* InGaZnO₄ (IGZO) (P2/m), tungsten–vacancy complex (W_In–V_In), Ga and Zn ordered in rows, charge +1, spin 1/2, on the In site with 6 O at a mean 2.19 Å and the In site with 6 O at a mean 2.19 Å, about C1 symmetry, nucleus: In with 6 O at 2.14 to 2.22 Å, 5.06 Å from the atom with the most spin: DD-PBE0 on HSE06 geometries (remark: the isotropic part lacks core polarization) isotropic ¹¹⁵In hyperfine coupling a -5.34 MHz, axial ¹¹⁵In hyperfine coupling b (A∥ = a + 2b) 0.28 MHz
* cubic indium oxide, interstitial fluorine (Fᵢ), charge 0, spin 1/2, about C1 symmetry, nucleus: In with 6 O at 2.16 to 2.26 Å and 1 F at 2.17 Å, 2.17 Å from the atom with the most spin: PBEsol on HSE06 geometries (remark: the isotropic part lacks core polarization) isotropic ¹¹⁵In hyperfine coupling a -74.8 MHz, axial ¹¹⁵In hyperfine coupling b (A∥ = a + 2b) -0.81 MHz